Computed values

## La<sub>5</sub>Ge<sub>2</sub>Te (Fmmm, #69), neutral tellurium self-interstitial, 32 atoms per supercell
BEEF-vdW results
DOS near E<sub>F</sub> (about ±0.4 eV): 0.957 states/eV per atom

## CoAg(10-10) surface (P-3m1, #164), 9.3 Å slab
PBEsol results
surface formation energy: 1.18 J m-2

## YFe<sub>2</sub>AsP (Fmm2, #42)
r2SCAN results
DOS near E<sub>F</sub> (about ±0.4 eV): 0.450 states/eV per atom

## TaRu3 (P63/mmc), (0001) surface, 6.5 Å film
PBEsol results
surface formation energy: 2.69 J m-2

## TiFeNiAl (F-43m), neutral Ni vacancy, 32-atom cell
r2SCAN results
remark: doubtful: the cell, or its vacuum, may be too small for this result
largest on-site spin moment: 1.429 μ_B

## MnCoSn<sub>4</sub>(100) surface (I422, #97), 12.9 Å slab
r2SCAN results
remark: doubtful
work function: 4.21 eV

## Al<sub>3</sub>PAsSb (P1, #1), titanium on the aluminum site (site 6 of 6), 1-in-24 replacement
HSE06 results
calculated max. energy gap near E<sub>F</sub>: 1.309 eV
calculated HOMO-LUMO gap: 1.309 eV
M<sub>tot</sub> per cell: 1 μ_B
largest on-site spin moment: 0.894 μ_B

## MgHfPt<sub>2</sub>Bi<sub>2</sub>(110) surface (I-42d, #122), 9.1 Å slab
r2SCAN results
remark: doubtful: it includes the strain energy of another functional's geometry
surface formation energy: 1.09 J m-2